| crystal | case | theory | remark | result |
|---|---|---|---|---|
| α-cristobalite SiO2(101) with 4.9 single silanols per nm² | band of the C-C stretch of CH bonded to two C and Hf (the lower in wavenumber of 2 such; 2 modes per cell) at the reacting site after the step O-H* + HfCp2Cl2 → O-Hf(C5H5)2Cl* + HCl, 1.6 nm² cell | GGA-PBEsol | not checked against measurements; the product may have lower forms; rough, from few k-points | infrared intensity per cell, sum of the two in-plane polarizations 1.5 km/mol |
| amorphous InGaZnO4 with 6.9 OH per nm² | band of the O-H stretch of hydrogen-bonded OH bonded to Al and In (one mode per cell) at the reacting site before the step O-H* + O-AlCl2* → (O)2AlCl* + HCl (earlier: AlCl3 monomer binds at O-H and loses Cl as HCl), 1.2 nm² cell | GGA-PBEsol | not checked against measurements; one small patch, and a learned potential made the glass; other bonds also changed, which the equation doesn't show | per-cell infrared absorption intensity for light polarized normal to the surface 260 km/mol |
| a-Si3N4 with NH2 and NH surface densities of 4.3 and 4.3 nm⁻² | band of the symmetric C-H stretch of CH3 bonded to N (the higher in wavenumber of 2 such; one mode per cell) at the reacting site after the step N-H* + Hf(NMe2)4 → N-Hf(NMe2)3* + HNMe2, supercell cross-section 1.2 nm² | r2SCAN+rVV10 | not checked against measurements; one small patch, and a learned potential made the glass; the product may have lower forms | per-cell infrared absorption intensity for light polarized normal to the surface 24 km/mol |
| hydroxylated MgO(111), with 13.1 bridging OH per nm² | band of the O-H stretch of OH bonded to three Mg (9 modes per cell) at the reacting site before the step O-H* + Hf(NMe2)4 → O-Hf(NMe2)3* + HNMe2, supercell cross-section 0.9 nm² | rev-vdW-DF2 | not checked against measurements | per-cell infrared absorption intensity for light polarized normal to the surface 13 km/mol |
| (0001)-oriented α-Al2O3 with a hydroxylated surface (15.3 bridging OH sites/nm²) | band of the bend of OH bonded to two Al (mixed with the rock of CH3 bonded to Si; the 3rd highest in wavenumber of 3 such; 5 modes per cell) at the reacting site before the step O-SiMe3* + Al2Me6 → O-Al2Me5* + SiMe4 (earlier: SiMe3(NMe2) binds at O-H and loses NMe2 as HNMe2), supercell cross-section 1.4 nm² | rev-vdW-DF2 | not checked against measurements | per-cell infrared absorption intensity for light polarized normal to the surface 29 km/mol |
| adsorbate-free (-111) face of monoclinic-phase ZrO2 | band of the rock of CH3 bonded to N (the highest in wavenumber of 3 such; one mode per cell) at the reacting site after the step SiMe3(NMe2) → SiMe3* + NMe2*, supercell cross-section 1.3 nm² | GGA-PBEsol | not checked against measurements; the product may have lower forms | per-cell infrared absorption intensity for light polarized normal to the surface 4.2 km/mol |
| Ru(0001) + 1/4 ML O (hcp hollows, 2×2) | band of the skeletal bend at N bonded to two C and two Ru (mixed with the symmetric Ru-N stretch of N bonded to two C and two Ru; the higher in wavenumber of 2 such; one mode per cell) at the reacting site after the step Hf(NMe2)4 → Hf(NMe2)3* + NMe2*, supercell cross-section 1.0 nm² | rev-vdW-DF2 | not checked against measurements; the product may have lower forms | per-cell infrared absorption intensity for light polarized normal to the surface 0.2 km/mol |
| H2S/zb-ZnS(110) (one molecule per top-layer Zn, 1/3 dissociated into SH and H) | band of the Hf-Cl stretch of Cl bonded to Hf (mixed with the Zn-S stretch of SH bonded to Hf and Zn; one mode per cell) at the reacting site after the step S-H* + HfCl4 → S-HfCl3* + HCl, supercell cross-section 1.2 nm² | GGA-PBEsol | not checked against measurements; the product may have lower forms | per-cell infrared absorption intensity for light polarized normal to the surface 3.5 km/mol |
| otherwise hydrogen-covered silicon (110) face | band of the antisymmetric C-H stretch of CH3 bonded to Si (2 modes per cell) at the reacting site before the step SiH2CH3* → SiH* + CH4(g) (at two bonded surface atoms (Si-SiH2CH3 and Si-H)), supercell cross-section 1.3 nm² | rev-vdW-DF2 | not checked against measurements | per-cell infrared absorption intensity for light polarized normal to the surface 1.4 km/mol |
| amorphous HfO2 with a surface OH density of 6.7 nm⁻² | band of the Hf-Cl stretch of Cl bonded to Hf (mixed with the antisymmetric Hf-O stretch of OH bonded to two Hf; one mode per cell) at the reacting site after the step O-H* + HfCl4 → O-HfCl3* + HCl, supercell cross-section 1.2 nm² | GGA-PBEsol | not checked against measurements; one small patch, and a learned potential made the glass; the product may have lower forms; less sure, as it couples to atoms that were held | per-cell infrared absorption intensity for light polarized normal to the surface 0.8 km/mol |
| bare Mo(110) | band of the symmetric stretch of H bonded to Mo and Si (mixed with the antisymmetric stretch of H bonded to Mo and Si; one mode per cell) at the reacting site before the step SiH2* → SiH* + H* (earlier: SiH4 dissociates at its bond to H, then the fragment gives H to the face), 1.1 nm² cell | GGA-PBEsol | not checked against measurements | per-cell infrared absorption intensity for light polarized normal to the surface 7.1 km/mol |
| clean Ir(111) | band of the Si-H stretch of SiH bonded to three Ir (one mode per cell) at the reacting site after the step SiH2Cl* → SiH2* + Cl* (earlier: SiH2Cl2 dissociates at its bond to Cl), supercell cross-section 1.0 nm² | r2SCAN+rVV10 | not checked against measurements; one H had left the Si atom beforehand, which the equation doesn't show; the product may have lower forms | per-cell infrared absorption intensity for light polarized normal to the surface 25 km/mol |